| Compound | Case | Theory | Result |
|---|---|---|---|
| charge-compensated wurtzite Al0.83Sc0.17N with 4.17% of the cation sites and 4.17% of the N sites vacant | stress-free, single Al38Sc8N46 special quasirandom structure, collective polarization reversal through the hexagonal-BN-like intermediate | DFT (LDA) | half the switched polarization along c 102.7 μC/cm² |
| wz-Ga0.75Sc0.25N with a cation-site B concentration of 8.33% | stress-free, single Ga32Sc12B4N48 special quasirandom structure, collective polarization reversal through the hexagonal-BN-like intermediate | DFT (PBEsol) | half the switched polarization along c 126.6 μC/cm² |
| wz-ZnO with a cation-site Mg concentration of 16.7% | +1% biaxially strained (0001) film, disorder represented by a single Zn40Mg8O48 SQS, concerted polarization flip through the flat-layered hexagonal structure | DFT (PBEsol) | half the switched polarization along c 80.0 μC/cm² |
| wz-AlN with a cation-site Y concentration of 16.7% | +2% biaxially strained (0001) film, disorder represented by a single Al40Y8N48 SQS, concerted polarization flip through the flat-layered hexagonal structure | r²SCAN+rVV10 | half the switched polarization along c 109.7 μC/cm²; mean displacement of the anion sublattice relative to the cation sublattice 1.054 Å; effective charge per anion over the polarization reversal path -3.04 e |